DFT results

Calculations on a free-standing (011) film of 8 cation layers cut from monoclinic (P21/c) Hf0.5Zr0.5O2 (Hf and Zr in alternate planes, with 1 HCl taken up on each face per 38 Å² cell) with LDA on r²SCAN+rVV10 geometries (remark: not checked against measurements; sensitive to the arrangement of H) yield a magnitude of the vacuum-level step across the film of 0.09 eV.
Calculations on a t-HfO2 (112) slab in vacuum (P42/nmc, 8 cation layers) (planes indexed using lattice constants 3.6, 3.6, 5.2 Å, after adsorption of 3 HCl on each face of the 36 Å² cell) with PBEsol on r²SCAN+rVV10 geometries (remark: not checked against measurements; it may have no barrier to the lower form; sensitive to the arrangement of H; only metastable) yield a magnitude of the vacuum-level step across the film of 0.16 eV.